First-principles data

Compound  Symmetry  Case  measured  Theory  Remark  Formation energy [eV/atom]
Sr2Mg2GaSn  Pmc21  -  -  HSE06  doubtful: it includes the strain energy of another functional's geometry  -0.5
IrNi6Ag5  Immm  -  -  r2SCAN  doubtful  0.3
ScBiSb2Se6  Cm, #8  two-dimensional crystal, 1L  -  r²SCAN+D3(BJ)  -  -0.7
Sc4GeS3  I4/mmm, #139  -  -  HSE06  doubtful: it includes the strain energy of another functional's geometry  -1.8
V-Mo compound V4Mo5  I4/mmm, #139  -  -  PET-MAD-S 1.6 (machine-learned potential)  -  -0.1
Sc-Pt-Au-In compound Sc2Pt11AuIn2  I4/mmm, #139  -  -  AM05  doubtful: it includes the strain energy of another functional's geometry  -0.7
Mg-Pd-Bi compound Mg4Pd5Bi  P4/mmm, #123  -  -  PBEsol  -  -0.6
TaIr3  R-3m  -  -  r2SCAN  -  -0.7
La-Y-Ag-Al compound LaYAgAl  F-43m, #216  -  -  PET-OMAD-S (machine-learned potential)  -  -0.3
Ta-Mo compound Ta3Mo  Immm, #71  -  -  r²SCAN+SOC  doubtful: it includes the strain energy of another functional's geometry  -0.1
orthorhombic-I ZrO2  -  -  ZrO2 (phase not stated): formation enthalpy -1100.8 kJ/mol, or -3.803 eV/atom (298 K)  PBEsol  -  -3.5
Ni-Au-In compound Ni4Au3In3  P2/m, #10  -  -  r2SCAN  -  -0.1
Ni-Pd-Ag compound Ni4PdAg3  Fmmm, #69  -  -  MACE-MPA-0 (machine-learned potential)  -  0.2
K2PdS2  Cmc21  -  -  LDA  doubtful: it includes the strain energy of another functional's geometry  -1.0
Ni-Pt-Cu compound Ni4Pt4Cu  I4/mmm, #139  -  -  SevenNet-l3i5 (machine-learned potential)  -  -0.1
barium cobalt germanide (Ba2Co5Ge4)  C2/m, #12  -  -  PBEsol  -  -0.3
Y-Pd-Sn compound YPd2Sn2  P4/nmm, #129  -  -  PBEsol  -  -0.7
strontium magnesium oxide (SrMg2O3)  Immm, #71  -  -  SevenNet-0+D3(BJ) (machine-learned potential)  -  -2.8
Sc8Te3Se5  Imm2, #44  -  -  PET-MAD-S 1.6 (machine-learned potential)  -  -1.6
WHfTeS3  Cm, #8  -  -  rev-vdW-DF2  doubtful: it includes the strain energy of another functional's geometry  -0.9
Mg3Ga  R-3m  -  -  PBEsol  -  -0.1
Sc4Bi4TeSe3  I4mm  -  -  r2SCAN  -  -0.9
Mn-Cu-In compound MnCu4In  P6_3mc, #186  -  -  optPBE-vdW  doubtful: it includes the strain energy of another functional's geometry  0.1
InTeS2  R-3m  -  -  r²SCAN+D3(BJ)  -  -0.5
Al5N3As2  C2, #5  -  -  PET-OMat-S+D3(BJ) (machine-learned potential)  -  -0.8
Pb4S3Te  Fmmm, #69  -  -  r2SCAN  -  -0.6
lithium tantalum oxide (Li3TaO4)  C2/m, #12  -  -  SevenNet-l3i5 (machine-learned potential)  -  -2.5
Hf4SiGe3  Pm-3m  -  -  MS2  doubtful: it includes the strain energy of another functional's geometry  -0.6
Mg-Ag-Cu compound MgAg2Cu  I4/mmm, #139  -  -  r2SCAN  -  -0.1
Sc4In3AlN8  R3m  -  -  PBEsol  -  -1.1
K2Al2SeS3  P1, #1  -  -  r2SCAN  -  -1.5
Hf2NiGeSi  C2/m, #12  -  -  PBEsol  -  -0.9